First-principles data

r2SCAN with spin-orbit coupling run on TlPbSb in P-6m2, No. 187 finished: r2SCAN mean spin splitting at E_F = 162 meV
r2SCAN with spin-orbit coupling run on TaMoTe4 in Pmn2_1, No. 31 finished: r2SCAN mean spin splitting at E_F = 33 meV
r2SCAN with spin-orbit coupling run on Ta2ReSe6 in Cm, No. 8 finished: r2SCAN mean spin splitting at E_F = 148 meV
r2SCAN with spin-orbit coupling run on HgPbBi in P-6m2, No. 187 finished: r2SCAN mean spin splitting at E_F = 192 meV
r2SCAN with spin-orbit coupling run on HfNiBi in F-43m, No. 216 finished: r2SCAN mean spin splitting at E_F = 140 meV
r2SCAN with spin-orbit coupling run on Hf5SbTe4 in Amm2 finished: r2SCAN mean spin splitting at E_F = 91 meV
r2SCAN with spin-orbit coupling run on KAgPb3 in I4mm, No. 107 finished: r2SCAN mean spin splitting at E_F = 236 meV
r2SCAN with spin-orbit coupling run on HfIrTe in F-43m, No. 216 finished: r2SCAN mean spin splitting at E_F = 167 meV
r2SCAN with spin-orbit coupling run on BaIrGeH in P3m1, No. 156 finished: r2SCAN mean spin splitting at E_F = 253 meV
r2SCAN with spin-orbit coupling run on TaB2Se4 in P3m1 finished: r2SCAN mean spin splitting at E_F = 211 meV
r2SCAN with spin-orbit coupling run on HfNb2BiH in Ama2, No. 40 finished: r2SCAN mean spin splitting at E_F = 22 meV
r2SCAN with spin-orbit coupling run on NbMoS4 in Pm, No. 6 finished: r2SCAN mean spin splitting at E_F = 68 meV
r2SCAN with spin-orbit coupling run on Pd2PbSb in P-6m2 finished: r2SCAN mean spin splitting at E_F = 74 meV
r2SCAN with spin-orbit coupling run on HfReSi in P-62m, No. 189 finished: r2SCAN mean spin splitting at E_F = 118 meV
r2SCAN with spin-orbit coupling run on AuHgPb in F-43m, No. 216 finished: r2SCAN mean spin splitting at E_F = 126 meV